DFT results

Compound & Space group & Case & experimental value & Functional & Electron affinity [eV] \\
\hline
ordered Mg0.5Zn0.5O (11-20) surface & P3m1 & 6.5 Å film & - & HSE06@PBE & 3.27 \\
CdBiO2Cl & P21/m & 2D form, 2 layers & - & PBE+D3 & 4.02 \\
tetragonal WO3 & P4/ncc & (100) surface, 10.5 Å film & WO3 (P21/c): electron affinity 6.4 eV & PBEsol & 7.18 \\
SnGeBi4Te8 & P-1 & 2D form, 1 layer & - & rVV10 & 4.49 \\